DFT results

crystal & symmetry & case & lab value & method & result \\
\hline
triclinic Cu$_4$(SO$_4$)Se & #2 & - & - & r2SCAN+rVV10 & density ρ 5.57 g cm⁻³; energy above the convex hull of competing phases 46 meV atom⁻¹; E$_{coh}$ per atom 4.13 eV per atom; total density of states (TDOS) at E$_F$ 0.10 per eV per atom \\
monoclinic TiNi$_5$Ge & #8 & - & - & r²SCAN & density ρ 8.59 g cm⁻³; energy above the convex hull of competing phases 67 meV atom⁻¹; E$_{coh}$ per atom 4.87 eV per atom; total density of states (TDOS) at E$_F$ 0.70 per eV per atom \\
SrZnO2 & Pnma & - & - & r2SCAN+U & density ρ 5.59 g cm⁻³ \\
rhombohedral Zr$_3$Ti$_2$Mn$_3$ & #160 & - & - & r²SCAN & density ρ 6.20 g cm⁻³; energy above the convex hull of competing phases 27 meV atom⁻¹; E$_{coh}$ per atom 4.58 eV per atom; total density of states (TDOS) at E$_F$ 0.85 per eV per atom \\
monoclinic V$_3$CoNi$_2$Si$_3$ & #14 & - & - & r²SCAN & density ρ 6.30 g cm⁻³; energy above the convex hull of competing phases 0 meV atom⁻¹; E$_{coh}$ per atom 5.27 eV per atom; total density of states (TDOS) at E$_F$ 0.48 per eV per atom \\
Y2Cu2O5 & I41/amd & - & - & r²SCAN & density ρ 5.29 g cm⁻³; energy above the convex hull of competing phases 270 meV atom⁻¹; E$_{coh}$ per atom 5.58 eV per atom \\
monoclinic NbVF$_6$ & #13 & - & - & r2SCAN+U & density ρ 3.66 g cm⁻³; total density of states (TDOS) at E$_F$ 0.148 per eV per atom \\
cubic CaCu$_3$Tc$_4$O$_{12}$ & #204 & - & - & r2SCAN+U & density ρ 6.42 g cm⁻³; energy above the convex hull of competing phases -16 meV atom⁻¹ \\
orthorhombic Cs$_5$BiH$_2$ & #65 & - & - & r2SCAN+rVV10 & density ρ 4.38 g cm⁻³; energy above the convex hull of competing phases 11 meV atom⁻¹; E$_{coh}$ per atom 1.80 eV per atom \\
monoclinic Ga$_2$GeSb & #8 & - & - & r2SCAN+rVV10 & density ρ 5.53 g cm⁻³; energy above the convex hull of competing phases 43 meV atom⁻¹; E$_{coh}$ per atom 3.29 eV per atom; total density of states (TDOS) at E$_F$ 0.19 per eV per atom \\
tetragonal Tl$_4$SiO$_4$ & #86 & - & - & r²SCAN & density ρ 8.20 g cm⁻³; energy above the convex hull of competing phases 57 meV atom⁻¹; E$_{coh}$ per atom 4.17 eV per atom \\
orthorhombic Zr$_4$TaWTc$_4$C$_5$ & #59 & - & - & r²SCAN & density ρ 9.80 g cm⁻³; energy above the convex hull of competing phases 45 meV atom⁻¹; E$_{coh}$ per atom 7.39 eV per atom; total density of states (TDOS) at E$_F$ 0.31 per eV per atom \\
monoclinic Ta$_3$B & #10 & - & - & r²SCAN & density ρ 15.69 g cm⁻³; energy above the convex hull of competing phases 29 meV atom⁻¹; E$_{coh}$ per atom 7.95 eV per atom; total density of states (TDOS) at E$_F$ 0.65 per eV per atom \\
orthorhombic Ag$_2$SiO$_3$ & #36 & - & Ag2SiO3 (orthorhombic, P212121): density = 6070 kg/m³, or 6.07 g/cm³ & r²SCAN & density ρ 6.02 g cm⁻³; energy above the convex hull of competing phases 48 meV atom⁻¹ \\
orthorhombic CoNb$_4$SiTe$_4$ & #72 & - & - & r2SCAN+rVV10 & density ρ 6.90 g cm⁻³; energy above the convex hull of competing phases 69 meV atom⁻¹; E$_{coh}$ per atom 5.26 eV per atom; total density of states (TDOS) at E$_F$ 0.19 per eV per atom \\
CoAl2 & P-1 & no spin & - & r²SCAN & density ρ 4.82 g cm⁻³; E$_{coh}$ per atom 4.31 eV per atom; total density of states (TDOS) at E$_F$ 0.476 per eV per atom \\
Ca4Y4Mn2Fe3Zr3O24 & Cc & - & - & r²SCAN & density ρ 5.12 g cm⁻³; energy above the convex hull of competing phases 36 meV atom⁻¹; E$_{coh}$ per atom 6.34 eV per atom \\
rhombohedral Ca$_3$ScTiO$_6$ & #167 & - & - & r²SCAN & density ρ 3.80 g cm⁻³; energy above the convex hull of competing phases 55 meV atom⁻¹; E$_{coh}$ per atom 6.24 eV per atom \\
La2PtGe2 & P42mc & - & - & GGA-PBEsol & density ρ 8.59 g cm⁻³; total density of states (TDOS) at E$_F$ 0.76 per eV per atom \\
trigonal ZnBeMo$_2$N$_4$ & #156 & - & - & r²SCAN & density ρ 6.96 g cm⁻³; energy above the convex hull of competing phases 20 meV atom⁻¹; E$_{coh}$ per atom 5.12 eV per atom \\
CaCoCrWSe6 & P1 & - & - & r²SCAN & density ρ 6.14 g cm⁻³; energy above the convex hull of competing phases 89 meV atom⁻¹; E$_{coh}$ per atom 4.20 eV per atom; total density of states (TDOS) at E$_F$ 0.10 per eV per atom \\
rhombohedral CoAuSe$_2$ & #166 & - & - & r2SCAN+rVV10 & density ρ 8.86 g cm⁻³; E$_{coh}$ per atom 3.80 eV per atom; total density of states (TDOS) at E$_F$ 0.068 per eV per atom \\
Cu5In3 & Pmm2 & - & - & r²SCAN & density ρ 8.82 g cm⁻³; energy above the convex hull of competing phases 77 meV atom⁻¹; E$_{coh}$ per atom 3.30 eV per atom; total density of states (TDOS) at E$_F$ 0.26 per eV per atom \\
tetragonal Cu$_3$PdSbSe$_5$ & #99 & - & - & r2SCAN+rVV10 & density ρ 6.90 g cm⁻³; energy above the convex hull of competing phases 222 meV atom⁻¹; E$_{coh}$ per atom 3.36 eV per atom; total density of states (TDOS) at E$_F$ 0.41 per eV per atom \\
InAlNbSe5 & P-1 & - & - & r2SCAN+rVV10 & density ρ 5.36 g cm⁻³; energy above the convex hull of competing phases 113 meV atom⁻¹; E$_{coh}$ per atom 4.13 eV per atom \\
tetragonal CoV$_2$O$_4$ & #141 & - & CoV2O4 (spinel, Fd-3m): density = 5.02 g/cm³ (X-ray density) & r2SCAN+U & density ρ 4.99 g cm⁻³; energy above the convex hull of competing phases -51 meV atom⁻¹ \\
cubic ZrNb$_3$Fe$_4$Sb$_4$ & #215 & - & - & r²SCAN & density ρ 8.38 g cm⁻³; energy above the convex hull of competing phases 45 meV atom⁻¹; E$_{coh}$ per atom 4.77 eV per atom; total density of states (TDOS) at E$_F$ 0.35 per eV per atom \\
Ge3MoN4 & P-6m2 & - & - & r²SCAN & density ρ 5.36 g cm⁻³; energy above the convex hull of competing phases 111 meV atom⁻¹; E$_{coh}$ per atom 4.71 eV per atom; total density of states (TDOS) at E$_F$ 0.09 per eV per atom \\
trigonal Sn$_2$C & #156 & - & - & r²SCAN & density ρ 4.89 g cm⁻³; energy above the convex hull of competing phases 50 meV atom⁻¹; E$_{coh}$ per atom 4.66 eV per atom; total density of states (TDOS) at E$_F$ 0.07 per eV per atom \\
Al3C & P-3 & - & - & r²SCAN & density ρ 2.80 g cm⁻³; energy above the convex hull of competing phases 90 meV atom⁻¹; E$_{coh}$ per atom 4.64 eV per atom; total density of states (TDOS) at E$_F$ 0.18 per eV per atom \\
CoInF7 & Imm2 & - & - & r2SCAN+U+rVV10 & density ρ 3.43 g cm⁻³; energy above the convex hull of competing phases 42 meV atom⁻¹ \\
orthorhombic NaAgSiF$_6$ & #62 & - & - & r²SCAN & density ρ 4.07 g cm⁻³; energy above the convex hull of competing phases 11 meV atom⁻¹; E$_{coh}$ per atom 4.44 eV per atom \\